DFT results

crystal & symmetry & functional & relative change in magnetic moment per unit volumetric strain, (dM/M)/(dV/V) & B [GPa] \\
\hline
Sc4FeIr3 & I4/mmm, #139 & DFT (r2SCAN) & 1.10 & 154 \\
Y2MnRh4Ge3 & P-4m2 & DFT (r2SCAN) & 0.56 & 146 \\
Fe2Ir & C2/m, #12 & DFT (r2SCAN) & 0.83 & 210 \\
CaBiRhO6 & P-31c, #163 & DFT (r2SCAN) & 0.35 & 86.6 \\
V3WTe7Se & R3m & r²SCAN+rVV10 & 0.52 & 31.1 \\
Cu4NiS4 & I-42m, #121 & DFT (r2SCAN) & 2.94 & 86.3 \\
Ti2Co3Ga & P-3m1, #164 & DFT (r2SCAN) & 2.11 & 178 \\
Sc2FeAl4Si2 & I4/mmm, #139 & DFT (r2SCAN) & 2.33 & 103 \\
Ca2RhZrO6 & P21/c & DFT (r2SCAN) & 0.13 & 176 \\
TiIn2 & P4/mmm & DFT (r2SCAN) & 1.08 & 73.3 \\
Ti4TaPt5 & P4/mmm, #123 & DFT (r2SCAN) & 0.83 & 220 \\
TaCoAl & P-62m, #189 & DFT (r2SCAN) & 1.05 & 198 \\
Ca2LaCu & P4mm, #99 & DFT (r2SCAN) & 0.02 & 25.5 \\
Hf2Ni3Rh3 & Pmmm, #47 & DFT (r2SCAN) & 1.45 & 211 \\
VPt6Sb & P4/mmm, #123 & DFT (r2SCAN) & 0.31 & 220 \\
tetragonal CuRh2O4 & - & DFT (r2SCAN) & 0.00 & 163 \\
BaCe2CoS5 & I4/mcm, #140 & DFT (r2SCAN) & 0.88 & 55.2 \\
Ti3Nb2In3 & Immm & DFT (r2SCAN) & 1.55 & 115 \\
La6InSi2 & Immm, #71 & DFT (r2SCAN) & -2.09 & 42.1 \\
MoMnPt6 & P4/mmm & DFT (r2SCAN) & 0.24 & 250 \\
La2CoCu & P21/m & DFT (r2SCAN) & 2.86 & 42.0 \\
ScHf3Mn8 & Cm, #8 & DFT (r2SCAN) & 1.46 & 77.8 \\
ScCo2In & Pmma, #51 & DFT (r2SCAN) & 0.55 & 105 \\
FeCo3 & I4/mmm & DFT (r2SCAN) & 0.54 & 198 \\